Computed values

formula  space group  theory  result
Ti3Te  Pm-3n  PBEsol+DMFT  largest screened d-shell local moment in the paramagnetic phase 0.278 μB; max. instantaneous d moment 1.700 μB; m*/m_band 1.272
Nb4AuGaC2  P-6m2  LDA  electronic DOS in a window of about ±0.2 eV centered on the Fermi energy 0.388 states/eV per atom